Within r2SCAN+SOC, the (110) surface of Sc5RhGa4 in P4/mmm (7.0 Å film) is found to have a calculated band gap of 0.00 eV. Within DFT-HSE06, LaCu2F6 in C2/m is found to have a calculated band gap of 0.00 eV. The (101̄0) facet of La₃Rh₂NiSn₃ in P6̄2m, no. 189 (19.4 Å film) was studied in DFT-HSE06, where its calculated band gap equals 0.00 eV. Na₄Li₄HfSnO₈ in P1̄, no. 2 was studied in HSE12, where its calculated band gap equals 4.70 eV. The (101̄1) facet of La₂Pd₆In in P3̄m1, no. 164 (3.9 Å film) was studied in DFT-HSE06, where its calculated band gap equals 0.00 eV. A 2D sheet of InSnCrF₆ in P3, no. 143 (1 layer) was studied in vdW-DF, where its calculated band gap equals 2.14 eV. As measured, bulk Ni3P (I-4) has a band gap of 0 eV (a metal, no gap). The (001) surface of Ni3P in Cmcm (13.1 Å film) was studied in DFT-PBEsol, where its calculated band gap equals 0.00 eV. SrSnCdSb₂ in Cmc2₁, no. 36 was studied in DFT-HSE06, where its calculated band gap equals 0.00 eV. Within DFT-HSE06, the (112̄0) facet of KRhSe₂ in R3̄m, no. 166 (5.8 Å film) is found to have a calculated band gap of 0.00 eV. Within DFT-HSE06, the (110) facet of V₄CrMn in P4/mmm, no. 123 (6.1 Å film) is found to have a calculated band gap of 0.00 eV. The (100) facet of Ba₄SbI₅ in C2/m, no. 12 (10.1 Å film) was studied in DFT-HSE06, where its calculated band gap equals 2.16 eV. Within HISS, the (10-10) surface of V2ZnN in P63/mmc (12.4 Å film) is found to have a calculated band gap of 0.00 eV.